Compound  Space group  Functional  Theoretical band gap [eV]  experimental value
tetragonal KNa$_2$Mg$_2$H$_7$  I4/mmm  HSE06  4.4  -
cubic potassium trifluorozincate  -  r2SCAN  4.6  -
chalcopyrite AIS  -  HSE06  1.5  band gap 1.9 eV (chalcopyrite)
tetragonal RaMn$_2$As$_2$  I4/mmm  HSE06  1.1  -